Simulation summary

When aluminium nitride (AlN) (+2% equibiaxial strain in (0001)) is calculated with DFT (PBEsol), the εzz (z normal to the (0001) plane) is -1.266 %. When α-germanium(II) telluride (-2% equibiaxial strain in (0001)) is calculated with r2SCAN meta-GGA, the εzz (z normal to the (0001) plane) is 2.645 %.